First-principles data

TcO(PO4) [P4/n]
functional: r2SCAN meta-GGA
V/N: 12.2 Å^3/atom

BaLaCuTiO6 [P4/mmm]
functional: r2SCANh
computed direct band gap: 1.43 eV
crystallographic density Dx: 6.63 g/cm3
energy relative to competing phases: 20 meV atom⁻¹

CuZn2GaTe4 [Pmn21], (110) surface
functional: r2SCAN meta-GGA
ionization potential: 5.11 eV

cadmium silicon diphosphide (CdSiP2) [Pna21], carriers: holes
functional: HSE06 hybrid DFT
mh* in the lightest direction (HSE06): 0.23 m₀
largest principal hole effective mass (HSE06): 1.41 m₀
assured valence-band density of states effective mass at the HSE06 level: 0.65 m₀
hole Fermi surface complexity factor (HSE06): 1.5
assured p-type complexity factor at the HSE06 level: 1.5
minimum vertical separation between the two highest valence bands near the VBM (HSE06): 0.14 eV

Ti2Sr2Sb2OF2 [I4/mmm]
functional: r2SCAN meta-GGA
magnetic moment: 0.00 μ_B/atom

HfCo3B2 (hafnium cobalt boride) [P6/mmm]
functional: r2SCAN meta-GGA
crystallographic density Dx: 10.40 g/cm3
cohesion energy: 5.98 eV atom⁻¹
DOS(EF): 0.327 per eV per atom

La24Cu7MnO48 (lanthanum copper manganese oxide) [C2/m]
functional: r2SCAN+U
heat of formation: -3.07 eV atom⁻¹

cobaltous sulfide (CoS) [R3m]
functional: r2SCAN meta-GGA
bulk modulus: 137 GPa

K2Cu2PtS4 [C2/m]
functional: HSE06 hybrid DFT
computed direct band gap: 0.71 eV
computed energy gap including spin-orbit interaction: 0.37 eV

CrTa2Re2O15 (chromium tantalum rhenium oxide) [P-1]
functional: r2SCAN+rVV10
computed direct band gap: 1.51 eV

AlCe4Si3O16 [P-4m2]
functional: r2SCAN meta-GGA
bulk modulus: 162 GPa

Sr4Bi6O13 (strontium bismuth oxide) [Amm2]
functional: HSE06 hybrid DFT
computed energy gap including spin-orbit interaction: 3.05 eV
crystallographic density Dx: 7.21 g/cm3
energy relative to competing phases: 20 meV atom⁻¹

Zn2Ti3Ta2O13 (zinc titanium tantalum oxide) [P-1]
functional: r2SCAN meta-GGA
V/N: 11.0 Å^3/atom

CsSc25Hf5Se32S16 [P2/m]
functional: r2SCAN+rVV10
V/N: 26.1 Å^3/atom

Li2PdH2 [I4/mmm]
functional: r2SCAN meta-GGA
modulus of rigidity (G): 33 GPa
E-modulus: 80 GPa

Y4Sc3S8 (yttrium scandium sulfide) [I4/mmm]
functional: DFT (PBEsol)
crystallographic density Dx: 4.07 g/cm3
energy relative to competing phases: 29 meV atom⁻¹
DOS(EF): 0.37 per eV per atom